Simulation summary

VCu3 in Fm-3m; r²SCAN+SOC; density of states within about 0.2 eV of the Fermi level: 0.531 states/eV per atom
Cu3Ni in Pmm2, on the lattice of Cu3Al; hybrid DFT (HSE06); theoretical band gap: 0.0 eV [experimental value: unstrained Cu0.75Ni0.25 (alloy, Fm-3m): band gap 0 eV (metallic, no gap)]